Calculated properties

Formula & Symmetry & observed & Theory & G [GPa] & E-modulus [GPa] \\
\hline
Y3Rh2Sb3 & R-3m, No. 166 & - & DFT-r2SCAN & 41 & 108 \\
C1b MnNiSb & - & - & DFT-r2SCAN & 57 & 145 \\
Ba3Nb2Mo2O12 & C2/c, No. 15 & - & DFT-r2SCAN & 109 & 273 \\
ZrNbFe4 & F-43m, No. 216 & - & DFT-PBEsol & 77 & 204 \\
MgSb2S4 & Pnma, No. 62 & - & r²SCAN+rVV10 & 23 & 57 \\
Mg4Co2Pd5Sb4 & P-42m, No. 111 & - & DFT-r2SCAN & 34 & 91 \\
Cd3IrO6 & P2_1/c, No. 14 & - & DFT-r2SCAN & 48 & 130 \\
VN & P-62m, No. 189 & VN (NaCl type, Fm-3m): shear modulus = 142 GPa, Young's modulus = 357 GPa & DFT-r2SCAN & 177.9 & 447 \\
Mn22SnB6 & Fm-3m, No. 225 & - & DFT-r2SCAN & 107 & 244 \\
MgSiAs2 & Pna2_1, No. 33 & - & r²SCAN+rVV10 & 31 & 81 \\
Cs2Cu3TiF12 & R-3m & - & r²SCAN+U & 21 & 53 \\
MgSc2NbO5N & P1, No. 1 & - & DFT-r2SCAN & 85 & 219 \\